DFT results

| formula | space group | method | mean Pb–neighbor distance (15 nearest neighbors) [Å] |
|---|---|---|---|
| orthorhombic Pb₃SnMn₂ | No. 42 | DFT-PBEsol | 3.322 |